DFT-HSE06 run on CoSn4 (space group P4/nbm), -0.5% equibiaxial strain in (001) finished: volume = 21.5 Å³ per atom
DFT-r2SCAN run on Ti3SnO8 (space group P2), -0.75% uniaxial strain along [100] finished: hole mass (harmonic mean over directions) = 1.480 m_e, energy relative to the unstrained cell = 0.392 meV/atom, uniaxial stress, positive in tension = -1.412 GPa
DFT-HSE06 run on Cs2Rb2KCuSb2 (space group R-3m), -2% equibiaxial strain in (10-10) finished: strain normal to the (10-10) plane = 1.673 %
DFT-PBEsol run on Ac2HfN2Se2 (space group I4/mmm) finished: volume = 20.7 Å³ per atom
DFT-HSE06 run on MoNO5 (space group C2/c), P = 4 GPa finished: largest spin moment on one atom = 0.850 μB
DFT-HSE06 run on PdGeSi (space group P4/nmm) (remark: doubtful: it includes the strain energy of another functional's geometry) finished: energy of formation = -0.17 eV per atom
DFT-HSE06 run on Ti2Co4AlCu (space group P4/mmm), P = 10 GPa finished: calculated band gap = 0.00 eV
DFT-r2SCAN run on AgInSe2 (space group P3m1) finished: mean Fermi velocity = 2.776 10⁵ m/s
DFT-r2SCAN run on Sn3Zn3Se4Te2 (space group P3m1) finished: energy of formation = -0.40 eV per atom
DFT-r2SCAN run on V3W2Al (space group P4/mmm) finished: elastic constant C33 = 328.5 GPa, elastic constant C44 = 70.57 GPa, Poisson's ratio (Hill average) = 0.325, longitudinal speed of sound in a polycrystal = 5.534 km/s, transverse speed of sound in a polycrystal = 2.816 km/s, elastic Debye temperature = 386.1 K
DFT-r2SCAN run on HfGeO4 (space group I41/a), +1.2% equibiaxial strain in (110) finished: median energy of the optical transitions = 10.00 eV, energy relative to the unstrained cell = 3.159 meV/atom, mean in-plane stress, positive in tension = 4.493 GPa
DFT-r2SCAN run on Pt (space group Fm-3m) finished: density of states within about 0.2 eV of the Fermi level = 1.766 states/eV per atom, mean Fermi velocity = 4.276 10⁵ m/s
DFT-PBEsol run on Y4SeO2 (space group R-3m), -0.5% biaxial strain in the (11-20) plane finished: volume = 18.8 Å³ per atom
DFT-r2SCAN run on Ta4NbC4 (space group I4/m) finished: density of states within about 0.2 eV of the Fermi level = 0.324 states/eV per atom
DFT-PBEsol run on Mg4LaZn (space group Pmma) finished: density of states within about 0.4 eV of the Fermi level = 0.558 states/eV per atom
vdW-DF3-opt1 run on In6GaSb7 (space group R3) finished: energy of formation = -0.08 eV per atom
DFT (LDA) run on Ca2Ni3PdGe2P2 (space group C2) finished: density of states within about 0.2 eV of the Fermi level = 0.554 states/eV per atom
DFT-PBEsol run on Zn2Si2P3Sb (space group C2), in the Zn2Si2As3Sb lattice finished: calculated band gap = 0.80 eV
DFT-r2SCAN run on InAl2As3 (space group Cm), Cm ordered phase finished: onset of strong absorption (10 per μm) = 2.676 eV, reflectance at 589 nm = 31.51 %, refractive index at 589 nm = 3.548, extinction coefficient at 589 nm = 0.192, refractive index at 193 nm = 1.343, extinction coefficient at 193 nm = 2.658
PET-OMat-S (machine-learned potential) run on Mn2ZnGa (space group P4/mmm) finished: elastic constant C44 = 90.48 GPa, Poisson's ratio (Hill average) = 0.227, longitudinal speed of sound in a polycrystal = 4.891 km/s, transverse speed of sound in a polycrystal = 2.905 km/s, elastic Debye temperature = 402.2 K
DFT (LDA) run on ordered Cd0.25Mg0.75Se (space group Pmm2) finished: energy of formation = -1.06 eV per atom
DFT-PBEsol run on CdAuSn (space group F-43m) finished: volume = 22.9 Å³ per atom
DFT-PBEsol run on KAl6 (space group Pm-3m) finished: volume = 34.6 Å³ per atom
DFT-PBEsol run on GaAl4BAs6 (space group P3m1) finished: bulk modulus = 76 GPa